Within r²SCAN on HSE06 geometries, the point defect Ru_Zn in zincite (ZnO) (charge +1, spin 5/2, about C3v symmetry, nucleus: Zn with 4 O at 1.95 to 2.02 Å, 3.29 Å from the atom with the most spin, mean of 3 alike) is found to have a quadrupole coupling constant of ⁶⁷Zn of 11.1 MHz and a ∫(ρ↑ − ρ↓) dV over the atom's Voronoi cell of 0.009 electrons.